First-principles data

* missing O atom with 2 F atoms added, near the boundary of amorphous Al2O3 on amorphous InGaZnO4, 2.0 Å into the amorphous Al2O3 from interface 1: r2SCAN (remark: one site in one model; a lower structure may be missing; not checked against measurements) total detachment energy of 2 F to free atoms, Fermi level at the valence band edge of amorphous InGaZnO4 6.88 eV, E_B (positive = exothermic binding) from 2 atomic F, midgap E_F in a-InGaZnO4 8.39 eV, binding energy of 2 F relative to free atoms (positive = bound), with the Fermi level at the conduction band minimum of amorphous InGaZnO4 9.90 eV
* missing O atom with 2 F atoms added, near the boundary of amorphous HfO2 on amorphous InGaZn4O7, 1.8 Å into the amorphous InGaZn4O7 from interface 1: r2SCAN (remark: one site in one model; not checked against measurements) total binding energy with respect to 2 isolated F atoms (positive = stable), with the charge state held at 0 9.52 eV
* missing O atom with 2 F atoms added, near the boundary of amorphous HfO2 on amorphous In3GaZn2O8, 6.4 Å into the amorphous In3GaZn2O8 from interface 1: r2SCAN (remark: one site in one model; a lower structure may be missing; not checked against measurements) total detachment energy of 2 F to free atoms, Fermi level at the valence band edge of amorphous In3GaZn2O8 5.27 eV, E_B (positive = exothermic binding) from 2 atomic F, midgap E_F in a-In3GaZn2O8 6.45 eV, binding energy of 2 F relative to free atoms (positive = bound), with the Fermi level at the conduction band minimum of amorphous In3GaZn2O8 7.63 eV
* missing O atom with 2 F atoms added, near the boundary of amorphous HfO2 on amorphous InGaZnO4, 2.4 Å into the amorphous InGaZnO4 from interface 1: r2SCAN (remark: one site in one model; includes a wider rearrangement of the stack; not checked against measurements) total binding energy with respect to 2 isolated F atoms (positive = stable), with the charge state held at 0 9.61 eV
* O vacancy decorated with 2 F near the interface of amorphous SiO2 on amorphous InGaZnO4 (model no. 2), 3.2 Å into the amorphous InGaZnO4 from interface 1: HISS (remark: one site in one model; includes a wider rearrangement of the stack; not checked against measurements) total binding energy with respect to 2 isolated F atoms (positive = stable), with the charge state held at 0 9.86 eV, binding energy of 2 F relative to free atoms (positive = bound), with the Fermi level at the conduction band minimum of amorphous InGaZnO4 9.86 eV
* O vacancy with added 2 F near the interface of orthorhombic Hf0.5Zr0.5O2(100) on amorphous SiO2, 0.3 Å into the orthorhombic Hf0.5Zr0.5O2 from interface 1: HSE06 (remark: one site in one model; the defect moves or rebonds away from this site; not checked against measurements) total binding energy with respect to 2 isolated F atoms (positive = stable), with the charge state held at +2 4.90 eV, binding energy (positive if bound) relative to 2 free F atoms (Fermi level at the VBM of orthorhombic Hf0.5Zr0.5O2) 4.90 eV
* missing O atom with 2 F atoms added, near the boundary of amorphous Al2O3 on amorphous In3GaZn2O8, 0.6 Å into the amorphous In3GaZn2O8 from interface 2: r2SCAN (remark: one site in one model; a lower structure may be missing; not checked against measurements) total detachment energy of 2 F to free atoms, Fermi level at the valence band edge of amorphous In3GaZn2O8 7.76 eV, E_B (positive = exothermic binding) from 2 atomic F, midgap E_F in a-In3GaZn2O8 8.94 eV, binding energy of 2 F relative to free atoms (positive = bound), with the Fermi level at the conduction band minimum of amorphous In3GaZn2O8 10.12 eV
* O vacancy with 2 added F atoms near the amorphous Al2O3/bixbyite In2O3(001) interface, 1.2 Å into the amorphous Al2O3 from interface 1: HSE06 (remark: one site in one model; a lower structure may be missing; not checked against measurements) binding energy (positive if bound) relative to 2 free F atoms (Fermi level at the VBM of bixbyite In2O3) 3.57 eV, binding energy (positive if bound) relative to 2 free F atoms (Fermi level at mid-gap of bixbyite In2O3) 6.17 eV, binding energy (positive if bound) relative to 2 free F atoms (Fermi level at the CBM of bixbyite In2O3) 8.77 eV
* missing O atom with 2 F atoms added, near the boundary of amorphous Al2O3 on amorphous InGaZn4O7, 6.4 Å into the amorphous InGaZn4O7 from interface 1: HISS (remark: one site in one model; not checked against measurements) total binding energy with respect to 2 isolated F atoms (positive = stable), with the charge state held at 0 9.40 eV, binding energy of 2 F relative to free atoms (positive = bound), with the Fermi level at the conduction band minimum of amorphous InGaZn4O7 9.40 eV
* missing O atom with 2 F atoms added, near the boundary of amorphous HfO2 on amorphous InGa3Zn2O8, 0.7 Å into the amorphous InGa3Zn2O8 from interface 1: HISS (remark: one site in one model; a nearby site is lower; a lower state of another sort isn't counted; a lower structure may be missing; not checked against measurements) total detachment energy of 2 F to free atoms, Fermi level at the valence band edge of amorphous InGa3Zn2O8 2.02 eV, E_B (positive = exothermic binding) from 2 atomic F, midgap E_F in a-InGa3Zn2O8 5.83 eV
* an O vacancy with added 2 F near the interface of amorphous Al2O3 on amorphous SiO2, 0.6 Å into the amorphous Al2O3 from interface 1: HSE06 (remark: one site in one model; a lower structure may be missing; not checked against measurements) total detachment energy of 2 F to free atoms, Fermi level at the valence band edge of amorphous Al2O3 5.00 eV
* missing O atom with 2 F atoms added, near the boundary of amorphous HfO2 on amorphous In2O3, 1.3 Å into the amorphous In2O3 from interface 1: HISS (remark: one site in one model; a nearby site is lower; a lower state of another sort isn't counted; a lower structure may be missing; not checked against measurements) total detachment energy of 2 F to free atoms, Fermi level at the valence band edge of amorphous In2O3 2.87 eV, E_B (positive = exothermic binding) from 2 atomic F, midgap E_F in a-In2O3 5.83 eV, binding energy of 2 F relative to free atoms (positive = bound), with the Fermi level at the conduction band minimum of amorphous In2O3 8.79 eV